Ga5InN6 (space group P3m1), +1% biaxial strain in the (0001) plane by PBE+D3 -> electron effective mass m* 0.13 m₀
GaSc4Y2N7 (space group #160), lattice fixed to that of Y2Sc4InN7 by GGA-PBE -> electron effective mass m* 0.29 m₀